Calculated properties

At the HSE level, tetragonal NaBHfO4 in No. 82 shows a mass density of 4.766 g cm⁻³, a mean nearest-neighbour distance of 1.671 Å, a lattice parameter along the a axis of 5.065 Å, a length of lattice vector c of 7.504 Å and an average Hf-site bond length (4 nearest neighbors) of 1.946 Å.